formula; symmetry; case; functional; remark; formation energy [eV]
HfZrCN; I-4m2; neutral Hf vacancy (next to 4 C and 2 N), 32-atom cell, from the pure elements; PET-OMat-S (machine-learned potential); -; 5.9
AgY4; I4/mmm, No. 139; neutral native Ag interstitial, 25-atom simulation cell, Ag-rich chemical potentials; MACE-MPA-0 (machine-learned potential); -; 0.3
MgHgZnS3; P3m1; neutral Mg interstitial, 48-atom cell, from the pure elements; MS-PBEl; doubtful: it includes the strain energy of another functional's geometry; 0.1
Si6CGe5; C222, No. 21; neutral O interstitial defect, vs. pure elements, 24 atoms/cell; LDA; doubtful: it includes the strain energy of another functional's geometry; -2.6
Ba3NaSbO6; R-3c, No. 167; neutral Na-on-Ba antisite defect, vs. pure elements, 44 atoms/cell; PET-OMat-S+D3(BJ) (machine-learned potential); -; 3.5
CoNiCu2; R3m; neutral Ni vacancy, 36-atom cell, from the pure elements; r²SCAN; doubtful: it includes the strain energy of another functional's geometry; 1.5
ZnC; P-3m1, No. 164; neutral Zn monovacancy, 36-atom simulation cell, C-rich chemical potentials; LDA; doubtful: it includes the strain energy of another functional's geometry; 1.1
In6NP2As3; P1; neutral In vacancy (site 2 of 6), 24-atom cell, from the pure elements; r²SCAN+D3(BJ); -; 4.1
PtSe; P4_2/m, No. 84; neutral Se-on-Pt antisite defect (site 1 of 3), 32-atom simulation cell, Se-rich chemical potentials; LAK; doubtful: it includes the strain energy of another functional's geometry; 1.2
Pt5SiBi; P4/mmm, No. 123; neutral Bi-on-Pt antisite defect (11-fold site), vs. pure elements, 28 atoms/cell; rMS-RPBEl; doubtful: it includes the strain energy of another functional's geometry; 2.0
SrPb2O2Cl2; C2/m; neutral Li interstitial, 28-atom cell, from the pure elements; r²SCAN+rVV10; -; -0.3
AlSc3N2; P6_3/mmc, No. 194; neutral N monovacancy, vs. pure elements, 48 atoms/cell; HSE06; doubtful: it includes the strain energy of another functional's geometry; 4.7
Al2Rh4FeMg; P4/mmm, No. 123; neutral Mg-on-Al antisite defect (site 2 of 2), vs. pure elements, 32 atoms/cell; r²SCAN; -; 1.5
LuFr3F6; I4/m, No. 87; neutral Fr monovacancy (6-fold site), vs. pure elements, 30 atoms/cell; r²SCAN; doubtful: it includes the strain energy of another functional's geometry; 6.2
Ge3Si5; I-42m, No. 121; neutral Si monovacancy (next to 4 Si), 64-atom simulation cell, Ge-rich chemical potentials; SevenNet-0 (machine-learned potential); -; 2.1
LuPO4; I41/a; neutral O vacancy, 24-atom cell, from the pure elements; r²SCAN+D3(BJ); doubtful: it includes the strain energy of another functional's geometry; 5.3
Ga3In4P2As5; R3m, No. 160; neutral As monovacancy (site 4 of 5), vs. pure elements, 42 atoms/cell; r²SCAN; -; 2.5
Ge4SSe3; P21/m; neutral Se vacancy (site 1 of 3), 32-atom cell, from the pure elements; r²SCAN+rVV10; -; 2.5
LaYSeS; R3m; neutral Y vacancy, 28-atom cell, from the pure elements; PBEsol; -; 2.2
GaNiTlF6; P312, No. 149; neutral native Tl interstitial, vs. pure elements, 27 atoms/cell; AM05; doubtful: it includes the strain energy of another functional's geometry; 0.9
Ti4GeC2P; P-6m2, No. 187; neutral Ti monovacancy (site 1 of 2), vs. pure elements, 32 atoms/cell; r²SCAN+SOC; doubtful: it includes the strain energy of another functional's geometry; 5.7
ZnAgMgSr; R3m, No. 160; neutral Mg-on-Ag antisite defect, vs. pure elements, 32 atoms/cell; MACE-MPA-0 (machine-learned potential); -; 0.7
Ga4Zn7Ag; P-3m1, No. 164; neutral Ag monovacancy, vs. pure elements, 48 atoms/cell; HSE06; doubtful: it includes the strain energy of another functional's geometry; 0.5
Ti3Ta2NbRu6; I4mm; neutral Ru vacancy (site 1 of 3), 24-atom cell, from the pure elements; LDA; doubtful: it includes the strain energy of another functional's geometry; 2.2